Within DFT (r2SCAN), Mg_In in Ti2In (Cmcm, #63) (1 out of 12) is found to have a D(E) averaged from about 0.4 eV below to about 0.4 eV above E_F of 1.014 states/eV per atom.

CuAu5Sn4 (110) (I4, #79) (11.8 Å thick film) was studied in hybrid DFT (HSE06), where its electron work function equals 4.30 eV.

The (0001) surface of ScAl2Si2 (P-3m1) (18.5 Å film) was studied in MS2, where its electron work function equals 4.01 eV.

Within DFT (LDA), Ca_Mg (site 2 of 2) in Mg4ScSe5 (I4/mmm, #139) (1 out of 20) is found to have a D(E) averaged from about 0.4 eV below to about 0.4 eV above E_F of 0.253 states/eV per atom.

Within DFT (PBEsol), Sr3MnN3 (0001) (P63/m, #176) (7.8 Å thick film) is found to have a computed bandgap of 0.00 eV.

ordered Sr0.25Ca0.75Se (Imma, #74) was studied in DFT (LDA) (remark: doubtful: it includes the strain energy of another functional's geometry), where its E_f equals -2.19 eV/atom.

Se substituting for Te (6-fold site) in a sheet of As4S3Te3 (1 in 6) was studied in PBEsol+D3(BJ) (remark: doubtful), where its conduction band minimum below the vacuum level equals 4.99 eV.

Neutral V_C in ordered Si3.5Ge2.5C (C2, #5) (supercell size: 56 atoms, reference: pure elements) was studied in hybrid DFT (HSE06), where its defect formation enthalpy ΔH_f equals 2.24 eV.